Calculated properties

[HSE06] Ag₂BeSiTe₄ (I-42m): theoretical band-gap energy = 0.88 eV
[r2SCAN] Hg₂MoO₄ (P2/c): optical dielectric constant = 6.13
[r2SCAN] Sn3As2 (R-3m): line resistivity at 8 nm linewidth and 300 K (square cross-section, r2SCAN) = 44.1 μΩ cm
[r2SCAN+rVV10] Mg₃H₄O(0001) (P3m1), alt. termination: surface formation energy = 0.12 J/m^2
[r2SCAN] Zr₄BeB₇ (P-6m2): modulus of rigidity = 224 GPa, elastic modulus = 505 GPa
[r2SCAN] Ca₂MgBe₂P₂S₂ (P-3m1), carriers: holes, per-atom: 0.1: r2SCAN Tc for p-type doping of 0.1 holes per atom = 2.3 K, r2SCAN superconducting transition temperature from anisotropic theory with 0.1 holes per atom = 3.6 K, r2SCAN electron-phonon coupling constant λ at a doping of 0.1 holes per atom = 0.47, r2SCAN logarithmically averaged phonon energy ħω_log at a doping of 0.1 holes per atom = 25.8 meV
[r2SCAN] BeGaNS (P3m1): ρ_calc = 4.09 g/cm³, energy above the convex hull of competing phases = 70 meV per atom, E_coh = 4.48 eV per atom
[r2SCAN+rVV10] CaGe₂As₂ (R-3m): ρ_calc = 5.02 g/cm³, energy above the convex hull of competing phases = 93 meV per atom, E_coh = 3.78 eV per atom, Fermi-level density of states = 0.04 per eV per atom